B3 zinc monoxide by r²SCAN -> heat of formation -1.62 eV atom⁻¹ [experiment: ZnO (zincite, P63mc): formation enthalpy -348.28 kJ/mol (298 K)]
Hf9GeTe17 in P3m1 by r²SCAN -> bulk modulus K 21 GPa